First-principles data

RuCoIr2Si8 (P2/m)
functional: PBE
density of states within about 0.4 eV of the Fermi energy: 0.437 states/eV per atom

WTiC2 (P3m1)
functional: MS2
density of states within about 0.4 eV of the Fermi energy: 0.500 states/eV per atom